DFT results

Q: What does r2SCAN give for CdMnTe2 (R3m, No. 160) (remark: not the ground state)?
A: The largest spin moment on one atom is 4.344 μB.

Task: estimate the r2SCAN+rVV10 result for In8P7As (Cm, No. 8) (remark: doubtful: it includes the strain energy of another functional's geometry).
Answer: formation energy -0.35 eV per atom

Task: estimate the r2SCAN+rVV10 result for CaHgGeSb2 (P-6m2, No. 187) (remark: doubtful: it includes the strain energy of another functional's geometry).
Answer: formation energy -0.20 eV per atom

Q: What does PBEsol give for AsTaO4 (Cmmm)?
A: The theoretical band gap is 1.02 eV.